compound	symmetry	case	theory	formation energy with Fermi level in mid gap [eV]
KTlO₂	R3̄m	O vacancy (V_O), growth conditions giving the lowest defect formation energy	r2SCAN with HSE06 band edges	-0.28